{"compound": "AgCuMgSiSe4", "space_group": "I-4", "method": "SCAN+rVV10", "conduction-band effective mass [m₀]": 0.15}
{"compound": "TaAu2Ga", "space_group": "Cmmm", "method": "r²SCAN+SOC", "electronic DOS in a window of about ±0.4 eV centered on the Fermi energy [states/eV per atom]": 0.445}
{"compound": "Pt2ZrS4Te2", "space_group": "P3m1", "method": "vdW-DF3-opt2", "enthalpy of formation [eV/atom]": -0.70}
{"compound": "CsClF6", "space_group": "R-3m", "method": "PBEsol", "lowest optical phonon frequency at Γ (imaginary shown as negative) [cm⁻¹]": 34.22, "mean high-frequency relative permittivity": 2.328, "polarization-averaged long-wavelength refractive index": 1.526, "n_e − n_o": 0.007}